## antimony tritelluride, 2D form
HSE06@PBE results
conduction band minimum below the vacuum level: 4.2 eV

## ordered Hg0.5Zn0.5Cl2, 2D form
PBE+D3 results
conduction band minimum below the vacuum level: 5.0 eV

## ScGe2SbSe5, sheet, -1.5% biaxial strain in its plane
PBEsol results
remark: doubtful
conduction band minimum below the vacuum level: 4.0 eV

## ZrTe2, sheet, +6% biaxial strain in its plane
PBEsol results
conduction band minimum below the vacuum level: 4.9 eV

## ordered Sn0.5Ge0.5Se, 2D form
LAK results
remark: doubtful
conduction band minimum below the vacuum level: 3.4 eV

## molybdic oxide, 2D form
vdW-DF results
conduction band minimum below the vacuum level: 6.6 eV

## Hf3S5Te, 2D form
BLYP results
conduction band minimum below the vacuum level: 4.7 eV

## Hf3Se5S, 2D form
PBE results
conduction band minimum below the vacuum level: 5.0 eV

## ordered Sn0.5Ge0.5Te, 2D form
MS2 results
conduction band minimum below the vacuum level: 3.8 eV

## aluminium monoselenide, 2D form, uniaxially strained by -0.75% along a shortest lattice vector
HSE06@PBE results
conduction band minimum below the vacuum level: 3.2 eV

## plumbous oxide, 2D form
PBEsol results
conduction band minimum below the vacuum level: 2.1 eV

## ordered Sn0.5Ge0.5S0.5Se0.5, 2D form, under an in-plane biaxial strain of +1%
PW91 results
remark: doubtful
conduction band minimum below the vacuum level: 3.9 eV